Computed values

Compound; Symmetry; Case; Method; Result
HfInSc14; P4/mmm; -; DFT (r2SCAN); "Bader volume averaged over Sc sites 21.1 Å3; Bader volume averaged over Hf sites 48.2 Å3; Bader volume averaged over In sites 41.7 Å3"
NaMnFe2(PO4)3; C2/c; -; r2SCAN+U; "avg. Bader charge (Na) 0.89 e; avg. Bader charge (Mn) 1.62 e; avg. Bader charge (Fe) 2.03 e; avg. Bader charge (P) 3.88 e; avg. Bader charge (O) -1.52 e"
LiCdBO3; P-6; -; hybrid DFT (HSE06); "calculated direct gap Eg^dir 4.19 eV; calculated band gap including spin-orbit coupling 3.88 eV"
LaIr4In; F-43m; 193Ir Mössbauer spectrum; DFT (r2SCAN); Ir isomer shift relative to Ir metal 0.57 mm/s